According to DLPNO-CCSD(T)/CBS//B3LYP-D4 plus ωB97M-V/SMD solvation, Si–H bond cleavage in the silicon cluster model SiH(SiH₃)₂-H by HF₂⁻ in aqueous solution (associative pathway, 4 additional explicit waters, etchant concentration 1 mol/L) (remark: this method missed its lab check) has a Gibbs energy barrier at 25 °C (largest rise from the reactants or any minimum reached first) of 92.3 kJ/mol and a log10 of the Eyring rate per bond in s⁻¹ (25 °C, 1 mol/L of etchant) of -3.4.
At the LC-ωPBE-D3(BJ)/SMD//B3LYP-D4 level, the hydrolytic scission of the Si–N linkage of Si(NHSiH₃)₃-NH₂, a molecular model of silicon nitride, facilitated by F⁻ in aqueous medium (associative pathway, 3 additional explicit waters, etchant concentration 1 mol/L) (remark: this method missed its lab check; ωB97M-V's Si-N barriers are far below those from measured etch rates) shows a Gibbs energy barrier at 25 °C (largest rise from the reactants or any minimum reached first) of 104.6 kJ/mol and a log10 of the Eyring rate per bond in s⁻¹ (25 °C, 1 mol/L of etchant) of -5.5.
According to PBE0-D3(BJ)/SMD//B3LYP-D4, neutral Ge–Sn bond hydrolysis in GeH₂(OH)–SnH₃ (GeSn cluster model) in water (direct mechanism in pure water, no adduct, 3 extra explicit H2O, alternative to the lowest-energy path found) (remark: this method missed its lab check) has a Gibbs energy barrier at 25 °C (largest rise from the reactants or any minimum reached first) of 111.4 kJ/mol.
At the ωB97M-V/C-PCM//B3LYP-D4 level, the aqueous cleavage of the Ge-O bond of GeF3-OSiH3 (a cluster model of SiGe's oxide) by HF2⁻ (3 further explicit waters, etchant at 1 mol/L, an alternative to the lowest path found, associative path) (remark: this method missed its lab check; rough, as a constrained structure stands in for a saddle) shows a Gibbs energy barrier at 25 °C (largest rise from the reactants or any minimum reached first) of 40.1 kJ/mol.
At the PBE0-D3(BJ)/SMD//B3LYP-D4 level, the breaking of the silicon-silicon bond in SiH₂F-SiH₃ (a molecular model of silicon) by the OH⁻ ion in water (3 additional explicit H₂O, etchant at 1 mol L⁻¹, alternative pathway (associative) rather than the lowest found) (remark: this method missed its lab check; rough, as a constrained structure stands in for a saddle) shows a Gibbs energy barrier at 25 °C (largest rise from the reactants or any minimum reached first) of 39.5 kJ/mol.
According to LC-ωPBE-D3(BJ)/SMD//B3LYP-D4, the cleavage of the Zr–O bond by HCl in water for the Zr(OH)₂F-OZr(OH)₃ cluster model of ZrO₂ (3 extra explicit H2O, [preassociated etchant] = 1 M, via initial coordination of the entering group to the metal) (remark: this method missed its lab check; the metal has fewer neighbors than in many solids, so may react far more easily than its film; the metal may hold too few waters; ωB97M-V's barriers on metals are below measured ones; forms with a further bridge, which can be much lower, were left out) has a Gibbs energy barrier at 25 °C (largest rise from the reactants or any minimum reached first) of 52.8 kJ/mol and a log10 of the Eyring rate per bond in s⁻¹ (25 °C, 1 mol/L of preassociated etchant) of 3.5.
At the r2SCAN-D4/SMD//B3LYP-D4 level, the aqueous cleavage of the Si-N bond of Si(NH2)2(OH)-NHSiH3 (a cluster model of silicon nitride) by acetic acid (associative pathway, 3 additional explicit waters, etchant concentration 1 mol/L) (remark: this method missed its lab check; probably overstates the barrier, as another protonated group would leave first; ωB97M-V's Si-N barriers are far below those from measured etch rates) shows a Gibbs energy barrier at 25 °C (largest rise from the reactants or any minimum reached first) of 58.3 kJ/mol and a log10 of the Eyring rate per bond in s⁻¹ (25 °C, 1 mol/L of etchant) of 2.6.
At the ωB97M-V/SMD//B3LYP-D4 level, the aqueous cleavage of the Si-N bond of SiF3-N(SiH3)2 (a cluster model of silicon nitride) by NH2OH (by its O) (3 further explicit waters, etchant at 1 mol/L, an alternative to the lowest path found, associative path) (remark: this method missed its lab check; ωB97M-V's Si-N barriers are far below those from measured etch rates) shows a Gibbs energy barrier at 25 °C (largest rise from the reactants or any minimum reached first) of 62.4 kJ/mol.
At the PBE0-D3(BJ)/SMD//B3LYP-D4 level, the aqueous cleavage of the Si-O bond of Si(OH)3-OH by HF (no further explicit waters, etchant at 1 mol/L, associative path) (remark: this method missed its lab check) shows a Gibbs energy barrier at 25 °C (largest rise from the reactants or any minimum reached first) of 96.3 kJ/mol and a log10 of the Eyring rate per bond in s⁻¹ (25 °C, 1 mol/L of etchant) of -4.1.
At the LC-ωPBE-D3(BJ)/SMD//B3LYP-D4 level, the aqueous cleavage of the Si-N bond of Si(OH)3-N(CH3)2 (a cluster model of SiCN) by water (3 further explicit waters, in pure water, associative path) (remark: this method missed its lab check; ωB97M-V's Si-N barriers are far below those from measured etch rates) shows a Gibbs energy barrier at 25 °C (largest rise from the reactants or any minimum reached first) of 50.5 kJ/mol and a log10 of the Eyring rate per bond in s⁻¹ (25 °C, in pure water) of 3.9.
According to ωB97M-V/SMD//B3LYP-D4, the aqueous cleavage of the Si-O bond of Si(CH2NH2)(OH)2-OSiH3 (a cluster model of a low-k film or a silane's monolayer) by OH⁻ (3 additional explicit H₂O, etchant at 1 mol L⁻¹, alternative pathway (associative) rather than the lowest found) (remark: this method missed its lab check) has a Gibbs energy barrier at 25 °C (largest rise from the reactants or any minimum reached first) of 69.3 kJ/mol.
According to PBE0-D3(BJ)/SMD//B3LYP-D4, the aqueous cleavage of the Si-O bond of Si((CH2)3NH2)(OH)2-OSiH3 (a cluster model of a low-k film or a silane's monolayer) by HF with H3O⁺ (explicit solvation by 3 extra waters, 1 molar etchant in preassociated form, associative channel, distinct from the lowest channel identified) (remark: this method missed its lab check) has a Gibbs energy barrier at 25 °C (largest rise from the reactants or any minimum reached first) of 58.6 kJ/mol.
According to PBE0-D3(BJ)/SMD//B3LYP-D4, Si–Si bond cleavage in the silicon cluster model Si(SiH₃)(OH)₂-SiH₃ by aqueous HO₂⁻ with the O–O bond left intact (3 additional explicit H₂O, etchant at 1 mol L⁻¹, alternative pathway (associative) rather than the lowest found) (remark: this method missed its lab check) has a Gibbs energy barrier at 25 °C (largest rise from the reactants or any minimum reached first) of 40.2 kJ/mol.
At the ωB97M-V/C-PCM//B3LYP-D4 level, the aqueous oxidation of the Si-Si bond of Si(SiH3)F2-SiH3 (a cluster model of silicon) by H2O2 with F⁻ (1 mol dm⁻³ preassociated etchant, 3 further water molecules treated explicitly, oxidation in more than one elementary step) (remark: this method missed its lab check) shows a Gibbs energy barrier at 25 °C (largest rise from the reactants or any minimum reached first, even off the path) of 49.9 kJ/mol and a log10 of the Eyring rate per bond in s⁻¹ (25 °C, 1 mol/L of preassociated etchant) of 4.0.
At the r2SCAN-D4/SMD//B3LYP-D4 level, the aqueous cleavage of the Si-O bond of Si(OSiH3)2(CH3)-OSiH3 (a cluster model of a low-k organosilicate) by HF2⁻ with NH4⁺ (3 further explicit waters, etchant at 1 mol/L, its parts already together, associative path) (remark: this method missed its lab check) shows a Gibbs energy barrier at 25 °C (largest rise from the reactants or any minimum reached first) of 63.9 kJ/mol and a log10 of the Eyring rate per bond in s⁻¹ (25 °C, 1 mol/L of preassociated etchant) of 1.6.
At the ωB97M-V/SMD//B3LYP-D4 level, the aqueous AlF₂(H₂O)-OAl(OH)₂(H₂O) + OH⁻ reaction (Al–O cleavage, Al₂O₃ cluster model) (1 M etchant, +3 explicit H2O, hydrolytic cleavage) (remark: this method missed its lab check; the metal has fewer neighbors than in many solids, so may react far more easily than its film; the metal may hold too few waters; ωB97M-V's barriers on metals are below measured ones; forms with a further bridge, which can be much lower, were left out) shows a Gibbs energy barrier at 25 °C (largest rise from the reactants or any minimum reached first) of 18.6 kJ/mol and a log10 of the Eyring rate per bond in s⁻¹ (25 °C, 1 mol/L of etchant) of 9.5.